ZrCoBC in P4/nmm / r2SCAN / elastic constant C11 411 GPa / elastic constant C12 165 GPa / elastic constant C13 153 GPa / elastic constant C33 421 GPa / elastic constant C44 113 GPa / elastic constant C66 191 GPa